DFT results

amorphous InGaZnO4 (cooled at 3 K/ps), O atom (bonded to 1 In and 3 Zn; 3.44 Å from the defect) at interstitial H (charge -1; as a hydroxyl; nearest metals Ga at 2.4 Å, In at 2.4 Å, Zn at 2.4 Å, In at 2.7 Å and Ga at 3.4 Å); r²SCAN (remark: such values missed their lab check; a learned potential made the glass; metals trap two of the electrons, and in HSE06 such forms are almost never as stable as charge +1; includes a lasting rearrangement of the glass); electric quadrupole coupling constant C_Q of the O-17 nucleus: 2.32 MHz; EFG asymmetry parameter η: 0.65